r2SCAN on HSE06 geometries predicts that a N atom occupying an O lattice site complexed with an Ag atom occupying a Zn lattice site (NO–AgZn) in wurtzite ZnO (P6₃mc) (charge 0, spin 1, about C1 symmetry, nucleus: Zn with 3 O at 1.95 to 1.98 Å and 1 N at 1.97 Å, 1.97 Å from the atom with the most spin) (remark: the ground state is unsure; the isotropic part lacks core polarization) has an isotropic part of the zinc-67 hyperfine coupling of -14.4 MHz and a ⁶⁷Zn dipolar hyperfine coupling T (A∥ = a_iso + 2T) of 1.57 MHz. DD-PBE0 on HSE06 geometries predicts that a Li atom occupying a Zn lattice site complexed with a Hf atom occupying an In lattice site (LiZn–HfIn) in InGaZnO₄ (P2/m) (Ga and Zn ordered in rows, charge +1, spin 1/2, on the In site with 6 O at a mean 2.19 Å, about C1 symmetry, nucleus: Zn with 4 O at 1.93 to 1.98 Å, 2.52 Å from the atom with the most spin) (remark: the isotropic part lacks core polarization) has an isotropic part of the zinc-67 hyperfine coupling of -17.4 MHz and a ⁶⁷Zn dipolar hyperfine coupling T (A∥ = a_iso + 2T) of 1.92 MHz.